First-principles data

one He atom on free-standing graphene with a divacancy | rev-vdW-DF2 on r2SCAN+rVV10 geometries (remark: r2SCAN+rVV10 missed its lab check on the few such cases measured) | adsorption energy (in its physisorption well, negative if bound) -0.022 eV
a-SiO2 with 4.1 OH/nm², etch step (*O)2SiF2 + HF(g) + H2O(g) → (*O)SiF3 + *OH + H2O(g) (HF breaking the Si-O back bond, with H2O as the proton's relay; once the site has reacted with 1 HF), at a site where one Si atom starts bonded to F at 1.57, F at 1.57, O at 1.61, O at 1.61 Å, 1.45 nm² cell | transition-state theory on ωB97M-V//r2SCAN+rVV10 (remark: r2SCAN+rVV10 missed its lab check on barriers; one patch of a glass that a learned potential made; one site of one small amorphous model; the surface is metastable, as it has a lower form) | log10 of the rate constant of crossing the barrier in s⁻¹ (from the adsorbed state, 25 °C) -2.4 | log10 of the rate constant of crossing the barrier in s⁻¹ (from the adsorbed state, 250 °C) 3.5 | log10 of the rate constant of crossing the barrier in s⁻¹ (from the adsorbed state, 600 °C) 6.6
amorphous InGaZnO4 of low density (5.53 g/cm³), Zn atom (bonded to 4 O; 2.96 Å from the defect) at an O vacancy holding one H (charge +1; as H on metal; the missing O was bonded to 1 In and 2 Ga; nearest metals Ga at 1.7 Å, In at 2.2 Å, Ga at 2.5 Å, Zn at 3.0 Å and Ga at 3.5 Å) | HSE06 on r2SCAN geometries (remark: such values missed their lab check; a learned potential made the glass) | quadrupole coupling C_Q of ⁶⁷Zn -15.2 MHz
F on O's site in amorphous In-Ga-Zn oxide (In:Ga:Zn = 1:3:2) | HSE06 (relaxed in HSE06) (remark: a learned potential made the glass; not checked against measurements; some of its traps are shallow in r2SCAN, and may ionise in a larger cell) | standard deviation over sites of the transition level (+1/-1) 0.16 eV
(001) rs-MgO/rs-BeO SL, 2 and 1 cation planes in turn, stress-free, space group Cc | r2SCAN+rVV10 (remark: not checked against measurements; the rock-salt cell is probably only metastable; functionals give different forms of the rock-salt cell; functionals give different space groups) | share of O in the valence band edge 0.96 | share of O in the conduction band edge 0.49 | share of Be in the conduction band edge 0.26 | share of Mg in the conduction band edge 0.24
diamond cubic silicon, substitutional Al dopant complexed with Ni in an interstitial position (Al_Si–Ni_i), charge 0, spin 1/2, about Cs symmetry, nucleus: Ni with 5 Si at 2.31 to 2.38 Å and 1 Al at 2.36 Å, part of the defect and with the most spin | r2SCAN on HSE06 geometries (remark: transition-metal guests' couplings missed their lab check; the orbital term is left out, and may be large) | axial ⁶¹Ni hyperfine coupling b (A∥ = a + 2b) 24.5 MHz
uncovered (111) face of iridium, surface Ir atom (bonded to 9 Ir, and to C and Si of the adsorbate; 0.4 Å above the adsorbate-free surface's top heavy atom; one of 2 alike) beside reacted SiMe3(NHSiMe3) (split into C4H13NSi2 (on Ir) and 2 × CH3 (on Ir)), coverage 0.98 per nm² | PBEsol ΔSCF on r2SCAN+rVV10 geometries (remark: its lab check passed, but had no case like this; other products may be lower) | core-level Ir 4f7/2 binding energy (from the Fermi level, calibrated to one measured line) 60.64 eV | core-level Ir 4f7/2 binding-energy shift (relative to the substrate's own line) -0.16 eV
COS(ads) on a-HfO2, OH site density 6.7 /nm², coverage 0.84 per nm², intact | r2SCAN+rVV10 (remark: one small patch, and a learned potential made the glass) | net Bader charge on the adsorbate -0.01 e | vacuum level shift on adsorption 0.02 eV
uncovered (110) face of molybdenum, Cl atom (in ClMo; bonded to Mo) of reacted MoCl5 (split into ClMo (on Mo) and 4 × Cl (on Mo)), coverage 0.89 per nm² | r2SCAN on r2SCAN+rVV10 geometries (remark: other products may be lower) | Bader charge of Cl (ground state) -0.60 e
NH/Al3Sc(111), Al/Sc-terminated surface, 1.16 nm² cell | optB88-vdW//rev-vdW-DF2 (remark: not checked against measurements) | mean formation energy per adsorbate (0.9 per nm², against NH3(g) and H2(g)) -1.31 eV | mean formation energy per adsorbate (3.4 per nm², against NH3(g) and H2(g)) -1.42 eV | mean formation energy per adsorbate (5.2 per nm², against NH3(g) and H2(g)) -1.37 eV | mean formation energy per adsorbate (6.9 per nm², against NH3(g) and H2(g)) -1.35 eV | mean formation energy per adsorbate (10.3 per nm², against NH3(g) and H2(g)) -1.31 eV
the reaction CH2CHCCH* → CHCHCCH* + H* on Si-terminated hexagonal MoSi2(10-11) | RPBE//rev-vdW-DF2 (remark: a much lower path may exist) | activation barrier from the adsorbed reactant 1.29 eV | energy of the transition state relative to the gas-phase reactant -1.13 eV
Gd,F-codoped polar orthorhombic ZrO2 (Pca2₁) with Gd on 3.12% of cation sites and F on 1.56% of anion sites, stress-free, one quasi-random Zr31GdO63F cell, uniform polarization reversal through the tetragonal structure | r2SCAN meta-GGA (remark: not checked against measurements) | switching barrier 39.6 meV per formula unit | energy of the reversed state relative to the start, with the dopants left in place 2.7 meV per formula unit | spontaneous polarization (half the charge switched along c) 49.7 μC/cm²
bare Ru(0001), reaction Hf(NO3)4 → HfN4O12* (with its ring open) at a full inhibitor layer of butanethiol (bound by BuSH → C4H9S* + ½ H2; 5.7 per nm²), 1.57 nm² cell | rev-vdW-DF2//r2SCAN+rVV10 (remark: not checked against measurements; an unconfirmed saddle; the inhibitors move aside, over an unknown barrier) | transition-state energy (relative to the separated reactants) 2.28 eV
a-Si3N4 with 4.3 NH2/nm² and 4.3 NH/nm², reaction N-H* + RuCp2 → N-Ru(C5H5)* + CpH (RuCp2 = bis(cyclopentadienyl)ruthenium), 1.16 nm² cell | r2SCAN+rVV10 (remark: its edge-sharing tetrahedra may be unusually reactive; one patch of a glass that a learned potential made; the slab has a lower form) | length of the new Ru-N bond in the product 1.96 Å
pre-reactive complex for gas-phase ligand exchange between NbF5 and AlH(CH3)2 to form NbHF4 and Al(CH3)2F, singlet | r2SCAN-D4//ωB97X-D3(BJ) (remark: not checked against measurements) | enthalpy at 298 K relative to the separated reactants -100.8 kJ/mol
CoCp2 adsorbed on TiN(111), with a full layer of NH in the places of the next N, coverage 1.08 per nm², intact | rev-vdW-DF2 (remark: not checked against measurements; an idealized termination) | adsorption energy (negative if bound) -0.48 eV